Calculated properties

With PBEsol, we obtain for PbMg5Se6 (C2/m) a mh* (harmonic average over directions) of 0.622 m0, an isotropic shear modulus μ (Hill approximation) of 36.89 GPa, a Young's modulus E in the Hill approximation of 92.29 GPa, a Poisson's ratio νH in the Hill approximation of 0.251 and an aggregate compressional wave velocity VP of 4.660 km/s.